HSE06 on r²SCAN geometries run on ZnTe (F-43m, cubic), Co substituting for Zn at an intrinsic stacking fault (ISF) on (111), q = 0 (remark: not checked against measurements) finished: segregation energy (on the site nearest the fault plane, negative if bound) = 0.012 eV, segregation energy (on the lowest site near the fault, negative if bound) = 0.002 eV
optB88-vdW//rev-vdW-DF2 run on SiH2OC(CH3)(CHC(CH3)(O)) surface species on Rh(211) (remark: the same calculation in rev-vdW-DF2 missed its lab check; some starts fell apart, so it may be short-lived) finished: formation energy (against CH4(g), H2O(g), SiH4(g) and H2(g)) = 1.46 eV
PBEsol (partly with r²SCAN force constants) + T-matrix and Boltzmann transport run on zinc-blende AlSb, beryllium replacing aluminum (Be(Al)), charge -1, defect conc. 1E20 cm-3, w/o free-carrier scattering (remark: the same calculation in r2SCAN missed its lab check on dopants that give free carriers) finished: mean phonon-defect scattering rate from the mass change alone (0.5 THz) = 0.0018 ns⁻¹, mean phonon-defect scattering rate from the mass change alone (1 THz) = 0.037 ns⁻¹, mean phonon-defect scattering rate from the mass change alone (1.5 THz) = 0.49 ns⁻¹, mean phonon-defect scattering rate from the mass change alone (2 THz) = 2.1 ns⁻¹, mean phonon-defect scattering rate from the mass change alone (3 THz) = 1.2 ns⁻¹
PBEsol ΔSCF on r²SCAN+rVV10 geometries run on clean (100) surface of silicon with p(2×2) ordering of buckled dimers, Cl atom (bonded to Si of the surface; one of 2 alike) of reacted HfCl4 (split into Cl2Hf (on Si) and 2 × Cl (on Si)), adsorption density 0.85 nm⁻² (remark: its lab check passed, but had no case like this; other products may be lower) finished: core-level Cl 2p3/2 binding energy (from the vacuum level of the adsorbate-free surface, calibrated to one measured line) = 203.86 eV
LAK + Landauer transport run on bcc-Mo(001)/O/bcc-Mo(001) with an interfacial O areal density of 15.1 nm⁻², bottom layer named first, in-plane close-packed directions parallel (remark: the same calculation in r2SCAN missed its lab check on sharp joins of pure metals; an idealized interface; a lower structure may exist) finished: specific resistance = 2.51 fΩ m², mean electron reflection probability = 75.2 %, Landauer conductance per area = 0.2991 ×10¹⁵ S/m²
a collision-limit estimate on PBE0-D3(BJ) run on the gas-phase reaction [LuH3]2 → 2 LuH3 (remark: not checked against measurements) finished: log10 of an upper bound on the high-pressure rate constant in s⁻¹ (200 °C) = -10.2, log10 of an upper bound on the high-pressure rate constant in s⁻¹ (300 °C) = -5.1, log10 of an upper bound on the high-pressure rate constant in s⁻¹ (400 °C) = -1.5
ωB97M-V/SMD//B3LYP-D4 with no outer waters and a literature proton hydration energy run on deprotonation of [Zr(C2O4)(OH)2(H2O)3] in water to give [Zr(C2O4)(OH)3(H2O)]⁻, H2O and H⁺, ligand, in any protonation state: oxalate (remark: this method missed its lab check; the method's mean absolute error on like measurements is 4.1 log units) finished: pKa at 25 °C = 1.2, standard Gibbs energy of reaction at 25 °C = 7.1 kJ/mol
PBEsol ΔSCF on r²SCAN+rVV10 geometries run on bare NiAl(110) surface, surface Al atom (bonded to 6 Ni and 4 Al, and to Cl of the adsorbate; level with the adsorbate-free surface's top heavy atom; one of 4 alike) beside reacted Cl2 (split into 2 × Cl (on Al and Ni)), adsorption density 1.08 nm⁻² (remark: its lab check passed, but had no case like this; its calibration, in a metal, may not carry over; other products may be lower) finished: core-level Al 2p3/2 binding energy (from the Fermi level, calibrated to one measured line) = 72.65 eV